single W_Rh defect on a site 0.7 Å under the stepped (211) surface of Rh; rev-vdW-DF2; height of W above the clean surface's top atoms: -0.78 Å; displacement of W from the lattice site: 0.08 Å; distance from W to the nearest Rh: 2.57 Å; Bader charge of W: 0.99 e; largest displacement of a host atom: 0.05 Å
W_Ir in IrSi(011) (Si-terminated, site depth 0.6 Å), axes b < a < c; rev-vdW-DF2; height of W above the clean surface's top atoms: -0.27 Å; displacement of W from the lattice site: 0.35 Å; distance from W to the nearest Si: 2.42 Å; distance from W to the nearest Ir: 2.55 Å; Bader charge of W: 0.39 e; largest displacement of a host atom: 0.36 Å
W_Si in CoSi2(110) (Co/Si-terminated, site depth 3.8 Å); rev-vdW-DF2; height of W above the clean surface's top atoms: -3.74 Å; displacement of W from the lattice site: 0.06 Å; distance from W to the nearest Co: 2.33 Å; distance from W to the nearest Si: 2.69 Å; Bader charge of W: 0.74 e; largest displacement of a host atom: 0.10 Å
W_Si defect in the topmost plane of the Si-terminated (110) surface of Mo3Si; rev-vdW-DF2; height of W above the clean surface's top atoms: 0.14 Å; displacement of W from the lattice site: 0.20 Å; distance from W to the nearest Mo: 2.54 Å; Bader charge of W: -0.19 e; largest displacement of a host atom: 0.10 Å
substitutional W atom in the top layer of Ta(110); rev-vdW-DF2; height of W above the clean surface's top atoms: -0.10 Å; displacement of W from the lattice site: 0.10 Å; distance from W to the nearest Ta: 2.69 Å; Bader charge of W: -0.71 e; largest displacement of a host atom: 0.06 Å
W in place of one Si atom 0.4 Å below the Sc-terminated ScSi(010) surface, axes c < a < b; rev-vdW-DF2; height of W above the clean surface's top atoms: -0.26 Å; displacement of W from the lattice site: 0.13 Å; distance from W to the nearest Si: 2.53 Å; distance from W to the nearest Sc: 2.67 Å; Bader charge of W: -1.45 e; largest displacement of a host atom: 0.09 Å
W in place of one Ta atom 4.0 Å below the Al-terminated Al3Ta(110) surface; rev-vdW-DF2; height of W above the clean surface's top atoms: -3.99 Å; displacement of W from the lattice site: 0.02 Å; distance from W to the nearest Al: 2.69 Å; Bader charge of W: -2.38 e; largest displacement of a host atom: 0.03 Å
W in place of one Al atom 2.7 Å below the Al-terminated γ-TiAl(110) surface, indices of the four-atom cell; rev-vdW-DF2; height of W above the clean surface's top atoms: -2.75 Å; displacement of W from the lattice site: 0.01 Å; distance from W to the nearest Ti: 2.76 Å; distance from W to the nearest Al: 2.80 Å; Bader charge of W: -1.96 e; largest displacement of a host atom: 0.09 Å
W_Ru in RuAl(110) (Al/Ru-terminated, site depth 2.1 Å); rev-vdW-DF2; height of W above the clean surface's top atoms: -1.75 Å; displacement of W from the lattice site: 0.36 Å; distance from W to the nearest Ru: 2.43 Å; distance from W to the nearest Al: 2.73 Å; Bader charge of W: -0.08 e; largest displacement of a host atom: 0.47 Å
W_Si in CoSi(100) (Co/Si-terminated, site depth 0.6 Å); rev-vdW-DF2; height of W above the clean surface's top atoms: -0.67 Å; displacement of W from the lattice site: 0.05 Å; distance from W to the nearest Co: 2.32 Å; distance from W to the nearest Si: 2.71 Å; Bader charge of W: 0.66 e; largest displacement of a host atom: 0.12 Å
W substituting for one Si atom at a depth of 0.5 Å in Si-terminated tetragonal MoSi2(112); rev-vdW-DF2 (remark: metastable, as a structure with a displaced host atom lies lower); height of W above the clean surface's top atoms: -0.59 Å; displacement of W from the lattice site: 0.64 Å; distance from W to the nearest Si: 2.43 Å; distance from W to the nearest Mo: 2.55 Å; Bader charge of W: 0.10 e; largest displacement of a host atom: 0.70 Å
W in place of one Si atom 5.4 Å below the Si-terminated C49-TiSi2(021) surface, axes a < c < b; rev-vdW-DF2 (remark: the real surface would probably be partly covered by its own adatoms); height of W above the clean surface's top atoms: -5.68 Å; displacement of W from the lattice site: 0.60 Å; distance from W to the nearest Si: 2.60 Å; distance from W to the nearest Ti: 2.63 Å; Bader charge of W: -0.25 e; largest displacement of a host atom: 0.31 Å
W_Ir in IrAl(110) (Al/Ir-terminated, site depth 0.3 Å); rev-vdW-DF2; height of W above the clean surface's top atoms: -0.13 Å; displacement of W from the lattice site: 0.13 Å; distance from W to the nearest Ir: 2.66 Å; distance from W to the nearest Al: 2.69 Å; Bader charge of W: -0.08 e; largest displacement of a host atom: 0.35 Å
W in place of one Si atom in the top plane of the Ni/Si-terminated NiSi(111) surface, axes b < a < c; rev-vdW-DF2 (remark: a whole plane shifted sideways, so it may depend on the slab's size); height of W above the clean surface's top atoms: -0.17 Å; displacement of W from the lattice site: 0.55 Å; distance from W to the nearest Ni: 2.36 Å; distance from W to the nearest Si: 2.52 Å; Bader charge of W: 0.46 e; largest displacement of a host atom: 0.78 Å
single tungsten solute atom on a substitutional site 5.2 Å below the (111) surface of molybdenum; rev-vdW-DF2; height of W above the clean surface's top atoms: -5.19 Å; displacement of W from the lattice site: 0.00 Å; distance from W to the nearest Mo: 2.64 Å; Bader charge of W: -0.15 e; largest displacement of a host atom: 0.01 Å
W_Si defect in the topmost plane of the Si-terminated (021) surface of ZrSi2, axes c < a < b; rev-vdW-DF2; height of W above the clean surface's top atoms: 0.13 Å; displacement of W from the lattice site: 0.14 Å; distance from W to the nearest Si: 2.44 Å; distance from W to the nearest Zr: 2.81 Å; Bader charge of W: -0.66 e; largest displacement of a host atom: 0.07 Å